- Er3CoI3(20-1) surface in P21/m, monoclinic, spin-unpolarized: r2SCAN+rVV10 E_vac − E_F 3.69 eV